{"compound": "Sc3Ni8In", "space_group": "R3m", "system": "Ga substituting for In, 1 in 4", "method": "r²SCAN", "length of lattice vector a [Å]": 4.825, "c [Å]": 23.70, "avg. dopant–NN distance (16 neighbors) [Å]": 2.831, "change in average atomic volume [%]": -0.677}
{"compound": "monoclinic Ag₂CdSiSe₂Te₂", "space_group": "C2", "system": "gallium at the silicon position (GaSi), sublattice concentration 1/4", "method": "r²SCAN", "length of lattice vector a [Å]": 13.77, "lattice parameter b [Å]": 6.061, "c [Å]": 6.045, "avg. dopant–NN distance (4 neighbors) [Å]": 2.516, "change in average atomic volume [%]": 0.403}
{"compound": "monoclinic lanthanum scandium indium oxide La₂ScInO₆", "space_group": "P2₁/c", "system": "lead at the indium position (PbIn), sublattice concentration 1/4", "method": "r²SCAN", "length of lattice vector a [Å]": 8.262, "lattice parameter b [Å]": 5.722, "c [Å]": 5.912, "avg. dopant–NN distance (6 neighbors) [Å]": 2.286, "change in average atomic volume [%]": 1.982}
{"compound": "SC16 gallium arsenide", "system": "calcium at the gallium position (CaGa), sublattice concentration 1/16", "method": "r²SCAN", "length of lattice vector a [Å]": 7.006, "avg. dopant–NN distance (4 neighbors) [Å]": 2.832, "change in average atomic volume [%]": 1.935}
{"compound": "rhombohedral hafnium niobium chromium nitride Hf₂NbCr₂N₅", "space_group": "R3m", "method": "r²SCAN", "length of lattice vector a [Å]": 3.099, "c [Å]": 37.66}
{"compound": "hexagonal YRh₂Zn₃ intermetallic", "space_group": "P6/mmm", "system": "aluminum at the zinc position (AlZn), sublattice concentration 1/18", "method": "r²SCAN", "length of lattice vector a [Å]": 5.263, "c [Å]": 4.133, "avg. dopant–NN distance (8 neighbors) [Å]": 2.586, "change in average atomic volume [%]": 0.194}
{"compound": "TaMn2B4", "space_group": "Immm", "system": "Ga substituting for B (3-fold site), 1 in 20", "method": "GGA-PBEsol", "length of lattice vector a [Å]": 3.060, "lattice parameter b [Å]": 3.157, "c [Å]": 12.89, "avg. dopant–NN distance (3 neighbors) [Å]": 2.024, "change in average atomic volume [%]": 3.654}
{"compound": "L10 AuCu", "space_group": "P4/mmm", "system": "chromium at the copper position (CrCu), sublattice concentration 1/16", "method": "r²SCAN", "length of lattice vector a [Å]": 2.850, "c [Å]": 3.609, "avg. dopant–NN distance (12 neighbors) [Å]": 2.776, "change in average atomic volume [%]": 0.916}
{"compound": "hexagonal magnesium zirconium indium carbide MgZr₄InC₂", "space_group": "P-6m2", "system": "silicon at the indium position (SiIn), sublattice concentration 1/4", "method": "r²SCAN", "length of lattice vector a [Å]": 3.342, "c [Å]": 15.32, "avg. dopant–NN distance (12 neighbors) [Å]": 3.213, "change in average atomic volume [%]": -1.425}
{"compound": "trigonal TaSn₂ intermetallic", "space_group": "P3₁12", "system": "bismuth at the tin position (BiSn), sublattice concentration 1/18", "method": "r²SCAN", "length of lattice vector a [Å]": 5.391, "c [Å]": 7.421, "avg. dopant–NN distance (10 neighbors) [Å]": 3.074, "change in average atomic volume [%]": 0.960}
{"compound": "trigonal TaMoSSe₃", "space_group": "P3m1", "method": "r²SCAN+D3(BJ)", "length of lattice vector a [Å]": 3.344, "c [Å]": 25.58}
{"compound": "trigonal Y₃NiSn₅ intermetallic", "space_group": "P31m", "method": "r²SCAN", "length of lattice vector a [Å]": 7.746, "c [Å]": 4.229}